First-principles data

| crystal | symmetry | case | theory | remark | result |
|---|---|---|---|---|---|
| dititanium nitride (Ti<sub>2</sub>N) | P4<sub>2</sub>/mnm | at the lattice parameters of Zr<sub>2</sub>N | r2SCAN+rVV10 | - | average DOS within approximately ±0.2 eV of the Fermi level 0.608 states/eV per atom |
| Ti<sub>2</sub>Au | I4/mmm | at 1.5 gigapascals | SCAN | doubtful | average DOS within approximately ±0.2 eV of the Fermi level 0.420 states/eV per atom |
| PtNiSi<sub>2</sub> | Pmn2<sub>1</sub> | - | DFT (PBE) | - | average DOS within approximately ±0.2 eV of the Fermi level 0.268 states/eV per atom |
| ScTaH2 | Pmmm | - | DFT (PBEsol) | - | average DOS within approximately ±0.2 eV of the Fermi level 0.380 states/eV per atom; ⟨v<sub>F</sub>⟩ 3.506 10⁵ m/s |
| Ni2In-type Cu<sub>2</sub>In | - | at the lattice parameters of Ni<sub>2</sub>In | PW91 | - | average DOS within approximately ±0.2 eV of the Fermi level 0.168 states/eV per atom |
| Au2AgSn | P-6m2 | -0.8% biaxial strain in the (0001) plane | r2SCAN+rVV10 | - | average DOS within approximately ±0.2 eV of the Fermi level 0.463 states/eV per atom; ⟨v<sub>F</sub>⟩ 8.464 10⁵ m/s |
| CsCl-type CuZr | - | (111) biaxial strain, ε = +2% | DFT (PBE) | doubtful: the average over energy may be far from the value at the Fermi level itself, and can even change the other way | average DOS within approximately ±0.2 eV of the Fermi level 1.406 states/eV per atom |
| PtAu | R-3m | - | DFT (PBE) | - | average DOS within approximately ±0.2 eV of the Fermi level 0.574 states/eV per atom; ⟨v<sub>F</sub>⟩ 6.637 10⁵ m/s |
| PtIrGeSi | Pmn21 | - | DFT (PBE) | - | average DOS within approximately ±0.2 eV of the Fermi level 0.148 states/eV per atom |
| Ga3AlN3Sb | P3m1 | on the lattice of Ga3AlN3As | DFT-LDA | - | average DOS within approximately ±0.2 eV of the Fermi level 0.373 states/eV per atom |
| TaW | P4/nmm | - | DFT (PBEsol) | - | average DOS within approximately ±0.2 eV of the Fermi level 0.637 states/eV per atom; ⟨v<sub>F</sub>⟩ 6.791 10⁵ m/s |
| LaYAl<sub>4</sub> | F-43m | - | DFT (r2SCAN) | - | average DOS within approximately ±0.2 eV of the Fermi level 0.610 states/eV per atom |
| B2NP | P-3m1 | - | DFT (r2SCAN) | - | average DOS within approximately ±0.2 eV of the Fermi level 0.092 states/eV per atom |
| PdNi<sub>3</sub>Sn<sub>4</sub> | Pm | +3% biaxial strain parallel to (100), zero out-of-plane strain | DFT (PBEsol) | - | average DOS within approximately ±0.2 eV of the Fermi level 0.334 states/eV per atom; mean in-plane stress σ<sub>∥</sub> (positive = tensile) 5.750 GPa |
| ScNbP<sub>2</sub>Cl<sub>2</sub> | P-6m2 | - | DFT (PBE) | - | average DOS within approximately ±0.2 eV of the Fermi level 0.574 states/eV per atom |
| Cs<sub>2</sub>LiGaI<sub>6</sub> | P4/mmm | - | DFT (PBE) | - | average DOS within approximately ±0.2 eV of the Fermi level 0.309 states/eV per atom |